First-principles data

With rVV10, we obtain for TiFeI6 (R3) a largest spin moment on one atom of 3.382 μB.

Calculations on a 2D form of MgFeClI<sub>2</sub>Br with LAK (remark: doubtful) yield an ionization potential of 5.36 eV.

With PBEsol, we obtain for TlGaPAs (Pmm2, orthorhombic) (under -0.75% of biaxial strain in the (001) plane ({001} on the underlying tetragonal axes)) a lattice constant a of 4.050 Å, a lattice constant b of 4.092 Å and a lattice constant c of 5.930 Å.

With HSE06@PBE, we obtain for PbSnS<sub>2</sub> (Amm2, orthorhombic) (remark: doubtful) a calculated smallest direct gap of 1.679 eV.

With LDA, we obtain for a (100) slab of AlNO<sub>4</sub> (P2<sub>1</sub>, monoclinic) (11.6 Å film) an electron affinity of 5.29 eV.

With WC, we obtain for a neutral vacant Zr site (Va<sub>Zr</sub>) (site 2 of 2) in Zr<sub>2</sub>GeSiO<sub>8</sub> (I-4, tetragonal) (24-atom cell, from the pure elements) (remark: doubtful: it includes the strain energy of another functional's geometry) a formation energy of 16.81 eV.

Calculations on a (110) slab of ordered Zr<sub>0.2</sub>Ti<sub>0.8</sub>N (I4/mmm, tetragonal) (4.3 Å film) with LDA yield a calculated band gap of 0.00 eV.

Calculations on a neutral vacant Na site (Va<sub>Na</sub>) in Na<sub>2</sub>PtC<sub>2</sub> (P-3m1, trigonal) (30-atom cell) with PBE yield a calculated widest gap near the Fermi level of 0.431 eV and a calculated gap between filled and empty levels of 0.000 eV.

With LDA, we obtain for a (110) slab of ordered Sc<sub>0.6</sub>In<sub>0.4</sub>N (I4/mmm, tetragonal) (4.5 Å film) a calculated smallest direct gap of 0.629 eV.

Calculations on a Sb substitutional on Mg (Sb<sub>Mg</sub>) (site 3 of 3) in ordered Mg<sub>0.5</sub>Zn<sub>0.5</sub>O (Pm, monoclinic) (1 in 6) with r2SCAN yield a substitution energy of 6.20 eV.

With PBEsol, we obtain for a (010) slab of Pt<sub>3</sub>Se<sub>4</sub>Te<sub>2</sub> (C2/m, monoclinic) (5.8 Å film) a surface energy of 0.93 J/m2.

With r2SCAN, we obtain for ordered Sn<sub>0.125</sub>Si<sub>0.375</sub>Ge<sub>0.5</sub> (P-43m, cubic) a calculated band gap of 0.50 eV.